{"formula": "PdCuGaO4", "sg": "Imma, No. 74", "case": "neutral gallium-on-copper antisite defect (GaCu), supercell of 28 atoms", "xc": "vdW-DF", "theoretical E_gap (HOMO-LUMO) [eV]": 0.000}
{"formula": "columbite-type tin(IV) oxide", "case": "silicon on the oxygen site (SiO), site fraction 1/16", "xc": "hybrid DFT (HSE06)", "theoretical E_gap (HOMO-LUMO) [eV]": 1.217}
{"formula": "In6AlPAs6", "sg": "Imm2, No. 44", "case": "neutral indium-on-arsenic antisite defect (InAs) (site 1 of 3), supercell of 28 atoms", "xc": "hybrid DFT (HSE06)", "theoretical E_gap (HOMO-LUMO) [eV]": 0.000}
{"formula": "InGa3P2Sb2", "sg": "P-4m2, No. 115", "case": "germanium on the gallium site (GeGa) (next to 4 Sb), site fraction 1/12", "xc": "optB88-vdW", "theoretical E_gap (HOMO-LUMO) [eV]": 0.000}
{"formula": "In8P3As4Sb", "sg": "R3m, No. 160", "case": "neutral phosphorus vacancy (VP) (site 1 of 3), supercell of 48 atoms", "xc": "HISS", "theoretical E_gap (HOMO-LUMO) [eV]": 0.000}
{"formula": "chalcopyrite silver thioaluminate", "case": "tin on the silver site (SnAg), site fraction 1/8", "xc": "DD-r2SCANH", "theoretical E_gap (HOMO-LUMO) [eV]": 0.000}
{"formula": "CdHg7Te8", "sg": "Cm, No. 8", "case": "antimony on the tellurium site (SbTe) (site 3 of 8), site fraction 1/24", "xc": "DFT (r2SCAN)", "theoretical E_gap (HOMO-LUMO) [eV]": 0.000}
{"formula": "Al7P5As2", "sg": "R3m, No. 160", "case": "neutral arsenic vacancy (VAs) (site 1 of 2), supercell of 56 atoms", "xc": "hybrid DFT (HSE06)", "theoretical E_gap (HOMO-LUMO) [eV]": 0.000}
{"formula": "CsAgAu2Se2", "sg": "C2/m, No. 12", "case": "neutral gold vacancy (VAu), supercell of 36 atoms", "xc": "hybrid DFT (HSE06)", "theoretical E_gap (HOMO-LUMO) [eV]": 0.000}
{"formula": "Ga5Al2P3Sb4", "sg": "Cm", "xc": "hybrid DFT (HSE06)", "theoretical E_gap (HOMO-LUMO) [eV]": 0.194}
{"formula": "In4Ga3P6As", "sg": "Cm", "case": "neutral In vacancy (site 2 of 4), 42-atom cell", "xc": "hybrid DFT (HSE06)", "theoretical E_gap (HOMO-LUMO) [eV]": 0.000}
{"formula": "SrCaU2O8", "sg": "P2/m, No. 10", "case": "neutral oxygen vacancy (VO) (site 3 of 4), supercell of 24 atoms", "xc": "PBEsol+U", "theoretical E_gap (HOMO-LUMO) [eV]": 2.408}
{"formula": "W2S2SeTe", "sg": "P3m1, No. 156", "case": "iodine on the tellurium site (ITe) (site 2 of 2), site fraction 1/6", "xc": "DFT (r2SCAN)", "theoretical E_gap (HOMO-LUMO) [eV]": 0.000}
{"formula": "Sn2PtS3Se3", "sg": "P3m1, No. 156", "case": "phosphorus on the selenium site (PSe) (site 1 of 3), site fraction 1/12", "xc": "r2SCAN+D3(BJ)", "theoretical E_gap (HOMO-LUMO) [eV]": 0.000}
{"formula": "In3AlAs4", "sg": "Amm2", "case": "Pb substituting for In (site 1 of 2), 1 in 12", "xc": "PBEsol+D3", "theoretical E_gap (HOMO-LUMO) [eV]": 0.000}
{"formula": "LiInPb2O6", "sg": "R3, No. 146", "case": "neutral lead vacancy (VPb) (site 2 of 2), supercell of 30 atoms", "xc": "r2SCAN+rVV10", "theoretical E_gap (HOMO-LUMO) [eV]": 0.000}
{"formula": "CuHgInTe3", "sg": "Cm", "case": "neutral Te interstitial, 36-atom cell", "xc": "rev-vdW-DF2", "remark": "doubtful: the k-points may have missed a band edge, or a crossing of bands", "theoretical E_gap (HOMO-LUMO) [eV]": 0.107}
{"formula": "ordered inverse spinel dizinc titanate", "case": "selenium on the zinc site (SeZn) (6-fold site), site fraction 1/8", "xc": "DSH", "theoretical E_gap (HOMO-LUMO) [eV]": 2.617}
{"formula": "cubic monocalcium silicate perovskite", "case": "rhodium on the silicon site (RhSi), site fraction 1/8", "xc": "DD-RSH-CAM", "theoretical E_gap (HOMO-LUMO) [eV]": 3.389, "total magnetization of the cell [Bohr magnetons]": 1, "maximum local spin moment [Bohr magnetons]": 0.748}
{"formula": "LiVSe2", "sg": "R3m, No. 160", "case": "iron on the vanadium site (Fe_V), site fraction 1/7", "xc": "MS-B86bl", "theoretical E_gap (HOMO-LUMO) [eV]": 0.000}
{"formula": "GaAlNP", "sg": "Pmn21, No. 31", "xc": "PBEsol+SOC", "theoretical E_gap (HOMO-LUMO) [eV]": 0.000}
{"formula": "Sn2GeS2Se4", "sg": "P3m1, No. 156", "case": "neutral interstitial fluorine atom (F_i), supercell of 36 atoms", "xc": "r2SCAN+D3(BJ)", "theoretical E_gap (HOMO-LUMO) [eV]": 0.000}
{"formula": "Mg3Nb6O11", "sg": "P-3m1, No. 164", "case": "yttrium on the magnesium site (YMg) (6-fold site), site fraction 1/6", "xc": "DFT-PBEsol", "theoretical E_gap (HOMO-LUMO) [eV]": 0.000}
{"formula": "Ag2FeSnS4", "sg": "Fmm2, No. 42", "case": "bismuth on the tin site (BiSn), site fraction 1/4", "xc": "PBE0", "remark": "doubtful", "theoretical E_gap (HOMO-LUMO) [eV]": 0.000}
{"formula": "KZnP", "sg": "P63/mmc", "case": "Sn substituting for P, 1 in 8", "xc": "hybrid DFT (HSE06)", "theoretical E_gap (HOMO-LUMO) [eV]": 0.000}
{"formula": "AgCu2PS4", "sg": "Pmn21", "case": "Pb substituting for Cu, 1 in 8", "xc": "hybrid DFT (HSE06)", "theoretical E_gap (HOMO-LUMO) [eV]": 0.820, "total magnetization of the cell [Bohr magnetons]": 1, "maximum local spin moment [Bohr magnetons]": 0.221}
{"formula": "chalcostibite copper antimony disulphide", "case": "germanium on the sulfur site (GeS) (3-fold site), site fraction 1/16", "xc": "DFT-PBEsol", "theoretical E_gap (HOMO-LUMO) [eV]": 0.000}
{"formula": "Ga5Al3As4Sb4", "sg": "Cm, No. 8", "case": "mercury on the gallium site (HgGa) (site 4 of 5), 20% Hg doping", "xc": "DFT (r2SCAN)", "theoretical E_gap (HOMO-LUMO) [eV]": 0.000}
{"formula": "Mg3Zn3S4Se2", "sg": "P3m1, No. 156", "case": "gallium on the zinc site (GaZn) (site 2 of 3), site fraction 1/12", "xc": "hybrid DFT (HSE06)", "theoretical E_gap (HOMO-LUMO) [eV]": 0.000}
{"formula": "InGaPAs", "sg": "R3m, No. 160", "case": "neutral phosphorus vacancy (VP) (site 2 of 4), supercell of 48 atoms", "xc": "r2SCAN+D3(BJ)", "remark": "doubtful: the moment doesn't fit the electron count, so bands are partly filled on this k-mesh", "theoretical E_gap (HOMO-LUMO) [eV]": 0.000}
{"formula": "La6SiGe2Se3", "sg": "C2/m", "case": "neutral La vacancy (next to 1 Ge, 3 Se and 2 Si), 36-atom cell", "xc": "hybrid DFT (HSE06)", "theoretical E_gap (HOMO-LUMO) [eV]": 0.000}
{"formula": "cubic titanium disulphide", "sg": "Fd-3m, No. 227", "case": "calcium on the titanium site (CaTi), site fraction 1/16", "xc": "DFT (r2SCAN)", "theoretical E_gap (HOMO-LUMO) [eV]": 0.000}